Computed values

| Formula | Symmetry | Case | Theory | Remark | Result |
|---|---|---|---|---|---|
| Al2LaO6Y | P-3m1 | - | mBJ | - | mh* (harmonic average over directions) 2.391 m0 |
| ordered Si0.5Ge0.25Sn0.25 | P3m1 | (0001)-plane biaxial strain: +2% | GGA-PBE | - | volume 25.8 Å³ per atom |
| Co4Mn3NaO12 | Im-3 | - | PBE+U | - | formation enthalpy -1.52 eV/atom |
| Ge3Si2Sn | I-4m2 | (001) biaxial strain, ε∥ = +1.5%, ε⊥ = 0 | GGA-PBEsol | without LO-TO splitting | highest optical phonon frequency at Γ 371 cm-1 |